{"compound": "ScZrW4", "space_group": "F-43m", "method": "GGA-PBEsol", "direction-averaged ωp [eV]": 4.156, "direction-averaged ρλ [10⁻¹⁶ Ω m²]": 14.77, "Poisson's ratio from the Hill-averaged bulk and shear moduli": 0.327, "longitudinal sound velocity vl (polycrystalline) [km s⁻¹]": 4.911, "transverse acoustic velocity vT in polycrystalline form [km s⁻¹]": 2.490, "Debye temperature from elastic constants [K]": 316.8}
{"compound": "Hf4PbSiAs6", "space_group": "I-42m", "method": "r²SCAN", "remark": "without LO-TO splitting", "highest phonon wavenumber at q = 0 (without LO–TO splitting) [cm^-1]": 264}
{"compound": "In4As2PSb", "space_group": "I-4", "system": "-1% biaxial strain in the (001) plane", "method": "r²SCAN+D4", "calculated electronic band gap [eV]": 0.23}
{"compound": "Ag2InF5", "space_group": "Immm", "method": "optPBE-vdW", "enthalpy of formation [eV per atom]": -1.88}